Calculated properties

DFT-PBEsol gives ZnBe3O4 [#38] a bulk modulus K of 178 GPa.
optB88-vdW predicts that a (001)-oriented orthorhombic calcium chloride surface [#58] (8.2 Å film) has a surface energy of 0.54 J m-2.